First-principles data

crystal & symmetry & case & theory & remark & result \\
\hline
sapphire (Al2O3) & - & Os substitutional on Al, charge +1, spin 1, about C1 symmetry, nucleus: O with 3 Al at 1.88 to 2.07 Å and 1 Os at 2.00 Å, 2.0 Å from the atom with the most spin & PBEsol on HSE06 geometries & not fully relaxed & isotropic hyperfine interaction with the oxygen-17 nucleus -2.42 MHz; ¹⁷O anisotropic hfi parameter (A∥ − a)/2 -4.56 MHz; oxygen-17 quadrupole coupling constant (QCC) -3.03 MHz; local spin population from Voronoi analysis 0.061 electrons \\
monoclinic HfO2 & P21/c & Sc substitutional on Hf adjacent to a Zr substitutional on Hf, charge 0, spin 1/2, about C1 symmetry, nucleus: O with 3 Hf at 2.04 to 2.18 Å, 2.71 Å from the atom with the most spin & r²SCAN on HSE06 geometries & in a test radical the isotropic part was over 25% off the all-electron value & isotropic hyperfine interaction with the oxygen-17 nucleus -13.2 MHz; ¹⁷O anisotropic hfi parameter (A∥ − a)/2 -11.7 MHz \\
Hf1 O4 Zr1 & Pc & N substitutional on O adjacent to a Si substitutional on Hf, polar orthorhombic phase, Hf and Zr in alternate (001) planes, charge +2, spin 1/2, on the O site with 2 Hf and 2 Zr at a mean 2.19 Å, about C1 symmetry, nucleus: O with 1 Si at 1.64 Å, 1 Hf at 2.16 Å and 1 Zr at 2.41 Å, 2.54 Å from the atom with the most spin & DD-PBE0 on HSE06 geometries & - & isotropic hyperfine interaction with the oxygen-17 nucleus -4.68 MHz; ¹⁷O anisotropic hfi parameter (A∥ − a)/2 -3.06 MHz; oxygen-17 quadrupole coupling constant (QCC) -3.89 MHz; local spin population from Voronoi analysis 0.017 electrons \\
cubic Y2O3 & Ia-3 & Fe on Y's site, charge +2, spin 3/2, on the Y site with 6 O at a mean 2.28 Å, about S6 symmetry, nucleus: O with 1 Fe at 1.94 Å and 3 Y at 2.39 to 2.42 Å, 1.94 Å from the atom with the most spin, mean of 6 alike & HSE06 & - & isotropic hyperfine interaction with the oxygen-17 nucleus -4.66 MHz; ¹⁷O anisotropic hfi parameter (A∥ − a)/2 7.04 MHz; oxygen-17 quadrupole coupling constant (QCC) -7.41 MHz; asymmetry of the EFG tensor 0.12; local spin population from Voronoi analysis -0.050 electrons; PAW-sphere s spin population of the atom 0.001 electrons \\
wurtzite ZnO & - & S substitutional on O adjacent to a vacancy on the Zn sublattice, charge -1, spin 1/2, about Cs symmetry, nucleus: O with 4 Zn at 1.96 to 1.99 Å, 3.59 Å from the atom with the most spin, mean of 2 alike & PBEsol on HSE06 geometries & this charge is never the stable one & isotropic hyperfine interaction with the oxygen-17 nucleus -2.56 MHz; ¹⁷O anisotropic hfi parameter (A∥ − a)/2 -4.25 MHz; oxygen-17 quadrupole coupling constant (QCC) -0.46 MHz; local spin population from Voronoi analysis 0.026 electrons \\
monoclinic ZrO2 & - & Cr substitutional on Zr, charge -1, spin 3/2, about C1 symmetry, nucleus: O with 1 Cr at 2.05 Å and 2 Zr at 2.06 to 2.14 Å, 2.05 Å from the atom with the most spin & DD-PBE0 on HSE06 geometries & - & isotropic hyperfine interaction with the oxygen-17 nucleus 3.40 MHz; ¹⁷O anisotropic hfi parameter (A∥ − a)/2 1.24 MHz; oxygen-17 quadrupole coupling constant (QCC) -2.66 MHz; local spin population from Voronoi analysis 0.011 electrons \\
O4 Si1 Zr1 & I41/amd & La substitutional on Zr adjacent to H in an interstitial position, charge +2, spin 1, about C1 symmetry, nucleus: O with 1 Si at 1.60 Å, 1 Zr at 2.17 Å and 1 La at 2.41 Å, 2.33 Å from the atom with the most spin & PBEsol on HSE06 geometries & the defect's images may have set the spin's place & isotropic hyperfine interaction with the oxygen-17 nucleus -2.94 MHz; ¹⁷O anisotropic hfi parameter (A∥ − a)/2 -14.4 MHz; oxygen-17 quadrupole coupling constant (QCC) 4.00 MHz; local spin population from Voronoi analysis 0.175 electrons \\
c-In2O3 & - & vanadium substitutional on In, charge +1, spin 1/2, on the In site with 6 O at a mean 2.19 Å, about C2 symmetry, nucleus: O with 1 V at 1.88 Å and 3 In at 2.26 to 2.38 Å, 1.88 Å from the atom with the most spin, mean of 2 alike & r²SCAN on HSE06 geometries & in a test radical the isotropic part was over 25% off the all-electron value & isotropic hyperfine interaction with the oxygen-17 nucleus 6.19 MHz; ¹⁷O anisotropic hfi parameter (A∥ − a)/2 -2.62 MHz \\
β-Ga2O3 & C2/m & Ca substitutional on Ga adjacent to a Fe substitutional on Ga, charge -1, spin 5/2, on the Ga site with 6 O at a mean 2.00 Å and the Ga site with 6 O at a mean 2.00 Å, about C1 symmetry, nucleus: O with 2 Ga at 1.83 to 1.85 Å and 1 Fe at 1.99 Å, 1.99 Å from the atom with the most spin & HSE06 & - & isotropic hyperfine interaction with the oxygen-17 nucleus -15.6 MHz; ¹⁷O anisotropic hfi parameter (A∥ − a)/2 -1.92 MHz; oxygen-17 quadrupole coupling constant (QCC) 6.07 MHz; asymmetry of the EFG tensor 0.15; local spin population from Voronoi analysis 0.095 electrons; PAW-sphere s spin population of the atom 0.009 electrons \\
2H-AlN & - & O substitutional on N adjacent to an O substitutional on N, charge -1, spin 1/2, about C1 symmetry, nucleus: O with 3 Al at 1.80 to 1.91 Å, part of the defect, 1.91 Å from the atom with the most spin & r²SCAN on HSE06 geometries & this charge is never the stable one; in a test radical the isotropic part was over 25% off the all-electron value & isotropic hyperfine interaction with the oxygen-17 nucleus -7.59 MHz; ¹⁷O anisotropic hfi parameter (A∥ − a)/2 -5.23 MHz \\
alpha-quartz SiO2 & P3221 & Ge on Si's site next to Sn on Si's site, charge -1, spin 1/2, about C1 symmetry, nucleus: O with 1 Si at 1.61 Å and 1 Ge at 1.75 Å, 3.33 Å from the atom with the most spin & DD-PBE0 on HSE06 geometries & a lower, rearranged state exists & isotropic hyperfine interaction with the oxygen-17 nucleus -33.9 MHz; ¹⁷O anisotropic hfi parameter (A∥ − a)/2 -1.95 MHz; oxygen-17 quadrupole coupling constant (QCC) -6.49 MHz; local spin population from Voronoi analysis 0.036 electrons \\
sinoite (Si2N2O) & - & C substitutional on N adjacent to a N-on-O antisite defect, charge +1, spin 1/2, about C1 symmetry, nucleus: O with 2 Si at 1.61 to 1.62 Å, 4.95 Å from the atom with the most spin & HSE06 & - & isotropic hyperfine interaction with the oxygen-17 nucleus -1.13 MHz; ¹⁷O anisotropic hfi parameter (A∥ − a)/2 -0.20 MHz; oxygen-17 quadrupole coupling constant (QCC) -5.30 MHz; asymmetry of the EFG tensor 0.02; local spin population from Voronoi analysis 0.001 electrons; spin-up minus spin-down p occupation in the atom's PAW sphere 0.001 electrons \\
rock salt MgO & - & Ti substitutional on Mg adjacent to a vacancy on the Mg sublattice, charge +2, spin 1, about C2v symmetry, nucleus: O with 6 Mg at 2.07 to 2.13 Å, 2.96 Å from the atom with the most spin, mean of 2 alike & DD-PBE0 on HSE06 geometries & HSE06, which gave the structure, may spread the hole too far & isotropic hyperfine interaction with the oxygen-17 nucleus -0.82 MHz; ¹⁷O anisotropic hfi parameter (A∥ − a)/2 -1.92 MHz; oxygen-17 quadrupole coupling constant (QCC) -0.61 MHz; local spin population from Voronoi analysis 0.020 electrons \\
rutile SnO2 & P42/mnm & Os substitutional on Sn, charge +3, spin 1/2, about D2h symmetry, nucleus: O with 1 Os at 1.85 Å and 2 Sn at 2.26 to 2.27 Å, 1.85 Å from the atom with the most spin, mean of 2 alike & r²SCAN on HSE06 geometries & in a test radical the isotropic part was over 25% off the all-electron value & isotropic hyperfine interaction with the oxygen-17 nucleus 1.30 MHz; ¹⁷O anisotropic hfi parameter (A∥ − a)/2 1.90 MHz \\
Hf1 O4 Si1 & I41/amd & La substitutional on Hf adjacent to a vacancy on the O sublattice, charge -2, spin 1/2, about Cs symmetry, nucleus: O with 1 Si at 1.72 Å and 2 Hf at 2.07 to 2.19 Å, 4.34 Å from the atom with the most spin, mean of 2 alike & HSE06 & - & isotropic hyperfine interaction with the oxygen-17 nucleus -23.2 MHz; ¹⁷O anisotropic hfi parameter (A∥ − a)/2 -2.41 MHz; oxygen-17 quadrupole coupling constant (QCC) 2.52 MHz; asymmetry of the EFG tensor 0.81; local spin population from Voronoi analysis 0.019 electrons; PAW-sphere s spin population of the atom 0.002 electrons \\
rutile TiO2 & P42/mnm & Ir substitutional on Ti, charge +3, spin 1, about D2h symmetry, nucleus: O with 1 Ir at 1.89 Å and 2 Ti at 2.10 Å, 1.89 Å from the atom with the most spin, mean of 2 alike & HSE06 & the ground state is unsure & isotropic hyperfine interaction with the oxygen-17 nucleus 8.67 MHz; ¹⁷O anisotropic hfi parameter (A∥ − a)/2 16.2 MHz; oxygen-17 quadrupole coupling constant (QCC) 4.15 MHz; asymmetry of the EFG tensor 0.89; local spin population from Voronoi analysis -0.142 electrons; PAW-sphere s spin population of the atom -0.003 electrons \\